Computed values

At the WC level, the (100) surface of tetragonal GeAs (16.8 Å film) shows a work function of 4.83 eV.
According to PBE, the (10-10) surface of NiPt (space group R-3m) (6.3 Å film) has a work function of 5.31 eV.
According to PBEsol, a thin (001)-oriented layer of Ag₂In₅ intermetallic (about 7 Å thick ({210} on the underlying cubic axes), with Al for the outermost In) has a work function of 4.29 eV.
According to PBE, the (101̄0) surface of calcium nickel silicide (CaNi₂Si) (space group P6₃/mmc, #194) (10.3 Å film) has a work function of 3.62 eV.
At the r²SCAN+D3(BJ) level, the (112̄0) surface of TiP-type HfP (space group P6₃/mmc, #194) (9.1 Å film) shows a work function of 3.92 eV.
At the revPBE level, the (001) surface of cobalt nickel silicide (CoNiSi₂) (space group P2₁, #4) (13.3 Å film) shows a work function of 4.54 eV.
At the PBE level, the (001) surface of AuCu₅ intermetallic (space group P2/m, #10) (19.3 Å film) shows a work function of 4.77 eV.
According to PBE, the (010) surface of TaWGeSi₃ (space group Amm2, #38) (9.2 Å film) has a work function of 4.43 eV.
According to LDA, the (010) surface of Sn2GeSi (space group Cm) (11.0 Å film) has a work function of 4.31 eV.
At the PBEsol level, the (112̄0) surface of yttrium cobalt silver antimonide (Y₂CoAgSb₂) (space group R3m, #160) (6.8 Å film) shows a work function of 3.69 eV.
At the rev-vdW-DF2 level, the (101̄0) surface of α-Ta₂C (space group P3̄m1, #164) (8.0 Å film) shows a work function of 3.95 eV.
At the r2SCAN level, a Pb-on-Sb substitution (Pb_Sb) in a sheet of BiSbTe₃ (under +3% of biaxial strain in its plane, 25% Pb) (remark: doubtful) shows a work function of 5.42 eV.